Compound & Symmetry & Method & Result \\
\hline
TlSb3F18 & P-3 & r2SCAN+rVV10 & √⟨u²⟩ per Cartesian component for Tl at 298 K 0.113 Å; √⟨u²⟩ per Cartesian component for Sb at 298 K 0.122 Å; √⟨u²⟩ per Cartesian component for F at 298 K 0.160 Å \\
CaLaAlO4 & I4mm & DFT-r2SCAN & √⟨u²⟩ per Cartesian component for Ca at 298 K 0.082 Å; √⟨u²⟩ per Cartesian component for La at 298 K 0.062 Å; √⟨u²⟩ per Cartesian component for Al at 298 K 0.064 Å; √⟨u²⟩ per Cartesian component for O at 298 K 0.082 Å \\